When perovskite HoVO3 is calculated with r²SCAN+rVV10, the electron effective mass is 2.07 m_e.

When RbAlO2 [Fd-3m, no. 227] is calculated with r²SCAN+rVV10, the electron effective mass is 0.40 m_e.

When SrSc2S4 [Pnma, no. 62] is calculated with r²SCAN, without spin-orbit coupling, over all directions, the electron effective mass is 0.67 m_e.

When zircon-type ScAsO4 is calculated with HSE06 with spin-orbit coupling where it matters, over all directions, the electron effective mass is 0.57 m_e.

When Mg14HgFeSi8O32 [P-1, no. 2] (carriers: electrons) is calculated with HSE06 with spin-orbit coupling where it matters, over all directions (remark: without spin-orbit coupling), the electron effective mass is 0.75 m_e.

When Ca2HgZnS4 [I-42m, no. 121] is calculated with r²SCAN, without spin-orbit coupling, over all directions, the electron effective mass is 0.27 m_e.